Simulation summary

PET-OMAD-S (machine-learned potential) gives CaPbSn2Te4 (space group Cmmm) a relative energy E_rel (reference: P2/m ordering) of -7.186 meV per atom.

r2SCAN+D3(BJ)-ATM+SOC gives SrCd2YTe4 (space group Imma) (Imma-ordered, unlike-pair fraction 62%) (remark: doubtful: it includes the strain energy of another functional's geometry) a relative energy E_rel (reference: P2/m ordering) of -7.947 meV per atom.